Simulation summary

formula & symmetry & functional & elastic stiffness constant C11 [GPa] & elastic stiffness constant C12 [GPa] & elastic stiffness constant C13 [GPa] & elastic stiffness constant C33 [GPa] & elastic stiffness constant C44 [GPa] & elastic stiffness constant C14 [GPa] \\
\hline
Ca3TiTa3N8 & R-3m & DFT-r2SCAN & 437 & 97.4 & 78.8 & 342 & 112 & -17.3 \\